{"compound": "NbCl5 adsorbed on bare TiN(100)", "system": "coverage 0.86 per nm², intact", "method": "vdW-DF2", "d_min(Nb_ads-N_surf) [angstrom]": 2.23}